DFT results

| formula | space group | functional | calculated energy band gap [eV] |
|---|---|---|---|
| HfSnSe3Te | P3m1 | HSE06+D3(BJ) | 0.00 |